HSE06 on r2SCAN geometries run on amorphous phase of In-Ga-Zn-O with 10:1:1 cation stoichiometry, In atom (bonded to 5 O; 2.34 Å from the defect) at an O vacancy (charge +2; the missing O was bonded to 3 In; nearest metals In at 2.3 Å, In at 2.3 Å, In at 2.5 Å, In at 3.1 Å and In at 3.2 Å) (remark: such values missed their lab check, which had only other elements; a learned potential made the glass) finished: ¹¹⁵In nuclear quadrupole coupling constant (C_Q) = 134 MHz
DFT-r2SCAN run on amorphous InGaZnO4 (cooled at 270 K/ps), In atom (bonded to 5 O at 2.09 to 2.17 Å), defect-free, quenched sample 5 (remark: such values missed their lab check, which had only other elements; a learned potential made the glass) finished: ¹¹⁵In nuclear quadrupole coupling constant (C_Q) = 237 MHz, quadrupole asymmetry parameter η = 0.57
HSE06 on r2SCAN geometries run on amorphous phase of In-Ga-Zn-O with 4:2:3 cation stoichiometry, In atom (bonded to 5 O; 3.84 Å from the defect) at an O vacancy holding one H (charge +1; as H on metal; the missing O was bonded to 3 In and 1 Zn; nearest metals In at 1.9 Å, Zn at 2.0 Å, In at 2.5 Å, In at 3.1 Å and Zn at 3.5 Å) (remark: such values missed their lab check, which had only other elements; a learned potential made the glass) finished: ¹¹⁵In nuclear quadrupole coupling constant (C_Q) = 282 MHz
LAK on r2SCAN geometries run on amorphous ternary oxide containing indium and gallium in a mole ratio of 2 to 1, In atom (bonded to 6 O; 3.25 Å from the defect) at an O vacancy (charge 0; the missing O was bonded to 1 In and 2 Ga; nearest metals Ga at 2.0 Å, In at 2.1 Å, Ga at 2.3 Å, In at 2.4 Å and In at 3.2 Å) (remark: such values missed their lab check, which had only other elements; a learned potential made the glass) finished: ¹¹⁵In nuclear quadrupole coupling constant (C_Q) = 185 MHz
DFT-r2SCAN run on In2O3 (amorphous), In atom (bonded to 5 O at 2.02 to 2.29 Å), melt-quench model no. 3, without defects (remark: such values missed their lab check, which had only other elements; a learned potential made the glass) finished: ¹¹⁵In nuclear quadrupole coupling constant (C_Q) = 307 MHz, quadrupole asymmetry parameter η = 0.80
DFT-r2SCAN run on amorphous ternary oxide containing indium and zinc in a mole ratio of 1 to 1, In atom (bonded to 5 O; 3.20 Å from the defect) at an O vacancy holding two H (charge +2; as one H on metal and a hydroxyl; the missing O was bonded to 4 In; nearest metals In at 2.0 Å, In at 2.1 Å, In at 2.4 Å, In at 2.6 Å and In at 3.5 Å) (remark: such values missed their lab check, which had only other elements; a learned potential made the glass) finished: ¹¹⁵In nuclear quadrupole coupling constant (C_Q) = 93 MHz, quadrupole asymmetry parameter η = 0.43
LAK on r2SCAN geometries run on amorphous ternary oxide containing indium and zinc in a mole ratio of 5 to 1, In atom (bonded to 5 O; to 4 O without the defect; 3.42 Å from the defect) at an O vacancy (charge +2; the missing O was bonded to 4 In; nearest metals In at 2.1 Å, In at 2.2 Å, In at 2.3 Å, In at 2.3 Å and In at 3.4 Å) (remark: such values missed their lab check, which had only other elements; a learned potential made the glass; includes a lasting rearrangement of the glass; the sign means little, as η is near 1) finished: ¹¹⁵In nuclear quadrupole coupling constant (C_Q) = 279 MHz
LAK on r2SCAN geometries run on amorphous ternary oxide containing indium and gallium in a mole ratio of 3 to 1, In atom (bonded to 5 O; to 6 O without the defect; 2.69 Å from the defect) at an O vacancy holding two H (charge +2; as one H on metal and a hydroxyl; the missing O was bonded to 2 In and 2 Ga; nearest metals Ga at 2.0 Å, In at 2.2 Å, Ga at 2.2 Å, In at 2.7 Å and Ga at 3.4 Å) (remark: such values missed their lab check, which had only other elements; a learned potential made the glass; the sign means little, as η is near 1) finished: ¹¹⁵In nuclear quadrupole coupling constant (C_Q) = 254 MHz
LAK on r2SCAN geometries run on amorphous phase of In-Ga-Zn-O with 2:1:1 cation stoichiometry, In atom (bonded to 5 O and 1 H; to 6 O without the defect; 2.28 Å from the defect) at interstitial H (charge -1; as H on metal; nearest metals In at 1.8 Å, In at 2.3 Å, Zn at 2.4 Å, Zn at 3.0 Å and Zn at 3.1 Å) (remark: such values missed their lab check, which had only other elements; a learned potential made the glass; usually not the lowest form at this charge) finished: ¹¹⁵In nuclear quadrupole coupling constant (C_Q) = 276 MHz
r2SCAN with semicore states run on amorphous phase of In-Ga-Zn-O with 3:1:2 cation stoichiometry, In atom (bonded to 6 O at 2.06 to 2.33 Å), melt-quench model no. 1, without defects (remark: such values missed their lab check, which had only other elements; a learned potential made the glass) finished: ¹¹⁵In nuclear quadrupole coupling constant (C_Q) = 197 MHz
HSE06 on r2SCAN geometries run on amorphous In-Ga-Zn oxide (In:Ga:Zn = 3:1:1), In atom (bonded to 5 O at 2.09 to 2.24 Å), defect-free, quenched sample 2 (remark: such values missed their lab check, which had only other elements; a learned potential made the glass) finished: ¹¹⁵In nuclear quadrupole coupling constant (C_Q) = 281 MHz
LAK on r2SCAN geometries run on amorphous In-Zn oxide (In:Zn = 1:5), In atom (bonded to 5 O; 3.20 Å from the defect) at interstitial H (charge -1; as H on metal; nearest metals Zn at 1.6 Å, Zn at 1.7 Å, Zn at 2.7 Å, Zn at 2.8 Å and In at 2.8 Å) (remark: such values missed their lab check, which had only other elements; a learned potential made the glass; usually not the lowest form at this charge) finished: ¹¹⁵In nuclear quadrupole coupling constant (C_Q) = 63 MHz
LAK on r2SCAN geometries run on amorphous In-Ga-Zn oxide (In:Ga:Zn = 2:2:1), In atom (bonded to 6 O; 3.95 Å from the defect) at interstitial H (charge +1; as a hydroxyl; nearest metals Zn at 2.5 Å, Zn at 2.6 Å, Ga at 2.7 Å, In at 2.7 Å and In at 2.9 Å) (remark: such values missed their lab check, which had only other elements; a learned potential made the glass) finished: ¹¹⁵In nuclear quadrupole coupling constant (C_Q) = 135 MHz
r2SCAN with semicore states run on amorphous ternary oxide containing indium and gallium in a mole ratio of 1 to 1, In atom (bonded to 5 O at 2.04 to 2.21 Å), melt-quench model no. 1, without defects (remark: such values missed their lab check, which had only other elements; a learned potential made the glass) finished: ¹¹⁵In nuclear quadrupole coupling constant (C_Q) = -155 MHz